Within DFT (r2SCAN), BaFe₂Se₄ [No. 87] is found to have a C16 of -8.7 GPa.

Ge₆Hf₂Nb [No. 21] was studied in DFT (r2SCAN), where its C11 equals 271 GPa, its C12 equals 53.7 GPa, its C13 equals 57.0 GPa, its C22 equals 268 GPa, its C23 equals 57.8 GPa and its C33 equals 353 GPa.

tungsten digermanide [No. 139] was studied in DFT (r2SCAN), where its C11 equals 359 GPa, its C12 equals 115 GPa, its C13 equals 91.6 GPa, its C33 equals 407 GPa, its C44 equals 164 GPa and its C66 equals 183 GPa.

Hf3AuN [Cmcm] was studied in DFT (r2SCAN), where its C44 equals 90.3 GPa, its C55 equals 101 GPa and its C66 equals 95.6 GPa.